{"compound": "gaseous [SbI3]2", "method": "PBE0-D3(BJ)", "shortest Sb-I distance, centre to ligand [Å]": 2.724, "maximum Sb-I distance between the central atom and its ligands [Å]": 2.756, "intrinsic atomic orbital (IAO) charge of the central Sb atom [e]": 0.59, "Bader charge of the central Sb atom [e]": 1.02, "distance between the two central atoms [Å]": 4.258}